compound; symmetry; case; functional; remark; ionization potential [eV]
CsRbTe₃ (110); Cmc2₁, #36; 13.7-Å-thick slab; HSE12; -; 4.5
ordered Mg₀.₅Cd₀.₅S (010); Pmmn, #59; 13.2-Å-thick slab; r²SCAN; -; 5.5
BeZnTe₂ (010); Pna2₁, #33; 16.5-Å-thick slab; rSCAN; -; 5.5
MgAg₂GeSe₄ (100); I4̄, #82; 8.9-Å-thick slab; DFT-LDA; -; 5.9
GaSe₂; -; sulfur substituting for selenium (SSe) (2-fold site) in a sheet, 1 out of 48; r²SCAN; -; 4.9
Cu₂HgGeSTe₃ (010); Cm, #8; 4.2-Å-thick slab; r²SCAN; -; 5.4
SrCa₂N₂ (112̄0); P3̄m1, #164; 9.8-Å-thick slab; r²SCAN; -; 2.9
LaCoN₃ (100); P1̄, #2; 16.2-Å-thick slab; HISS+SOC; -; 3.6
Tl₂ZrSe₃ (010); P2₁/m, #11; 6.0-Å-thick slab; HSE; -; 5.7
ordered In₀.₇₅Ga₀.₂₅Se; -; two-dimensional (2D) nanosheet; GGA-PBEsol; doubtful; 6.0
AgZn₂BO₄ (100); I4̄2m, #121; 4.7-Å-thick slab; r²SCAN; -; 6.5
CsRbPtC₂ (112̄0); P3m1, #156; 11.0-Å-thick slab; MS2; -; 1.9
HgIn₄As₄Se (112̄0); R3m, #160; 8.6-Å-thick slab; r²SCAN; -; 5.3
Li₄CuNBr₂ (100); Immm, #71; 3.6-Å-thick slab; GGA-PBEsol; -; 4.5
ordered Sn₀.₅Ge₀.₂₅Si₀.₂₅ (110); I4̄2d, #122; 4.3 Å slab, dangling bonds saturated with H; HISS; -; 5.5
Li₂TlAsS₄ (100); I4̄2m, #121; 16.5-Å-thick slab; rev-vdW-DF2; -; 6.0
PbHfO₃ (010); P2₁/m, #11; 6.9-Å-thick slab; HSEsol; -; 6.3
Cd2ZnS3; Pmn21; (100) surface, 8.0 Å film; r²SCAN; -; 6.3
Na₅InO₄ (100); Pmmn, #59; 11.0-Å-thick slab; r²SCAN; -; 4.1
Mg₄NiO₅ (100); C2/m, #12; 8.6-Å-thick slab; HSE; -; 4.0
AuAlS₂ (001); C2/c, #15; 11.7-Å-thick slab; HSE; -; 6.2
tetragonal KBH₄ (001); -; 6.5-Å-thick slab; TASK; -; 7.1
Cu2SiSe3; Cmc21; (100) surface, 17.2 Å film; HSE; -; 5.5
RbAuS2; P4/mbm; (101) surface, 14.5 Å film; GGA-PBEsol; -; 4.4
CaMg₅As₄ (112̄0); P3̄m1, #164; 8.6-Å-thick slab; rev-vdW-DF2; -; 4.5
In₄AlP₄Sb (100); I4̄m2, #119; 8.4-Å-thick slab; MS0; -; 4.7
BaCrS₂ (100); P4/nmm, #129; 9.1-Å-thick slab; HSE; -; 3.5
KHSe₃ (001); P1̄, #2; 18.9-Å-thick slab; TASK; -; 5.0
GaSe; -; arsenic substituting for selenium (AsSe) in a sheet, 1 out of 18; GGA-PBEsol; -; 5.5
In₂Ga₂AlAs₅ (100); I4̄m2, #119; 8.2-Å-thick slab; GGA-PBEsol; -; 5.0
Sn2PtS6; C2/m; sheet, 2 layers; GAM; -; 6.4
LiLuTe2; P-3m1; (11-20) surface, 8.4 Å film; DFT-LDA; -; 5.5